Computed values

When RbNaNpBr6 (P-31c) is calculated with r2SCAN+rVV10, the nearest-neighbour bond length d(Np–Br) is 2.77 angstrom, the nearest-neighbour bond length d(Na–Br) is 2.93 angstrom and the nearest-neighbour bond length d(Rb–Br) is 3.36 angstrom.

When TlFe2PdCl8 (C2/m) is calculated with r2SCAN+U+rVV10, the nearest-neighbour bond length d(Fe–Cl) is 2.18 angstrom, the nearest-neighbour bond length d(Pd–Cl) is 2.42 angstrom and the nearest-neighbour bond length d(Tl–Cl) is 3.15 angstrom.